DFT results

Within DFT (LDA), a (110)-cut slab of ScS (slab thickness of about 9 Å) is found to have a density of states within about 0.2 eV of the Fermi level of 0.687 states/eV per atom.

Within DFT-PBEsol, a neutral lithium vacancy defect (3-fold site) in rhombohedral CeLi8O6 in R-3 (cell size N_atoms = 30) is found to have a net spin moment of the cell of 0.987 μB and a largest spin moment on one atom of 0.108 μB.

rhombohedral SnGeSeTe in R3m was studied in MACE-MPA-0 (machine-learned potential), where its shear modulus (Hill average) equals 13.57 GPa, its Young's modulus (Hill average) equals 35.11 GPa, its Poisson's ratio (Hill average) equals 0.294, its longitudinal speed of sound in a polycrystal equals 2.838 km/s, its transverse speed of sound in a polycrystal equals 1.533 km/s and its elastic Debye temperature equals 166.6 K.

orthorhombic ordered Hf0.5Ti0.5Si (100) in Pmn21 (7.4-Å-thick slab) was studied in PET-OMAD-S (machine-learned potential), where its surface energy equals 2.1 J/m2.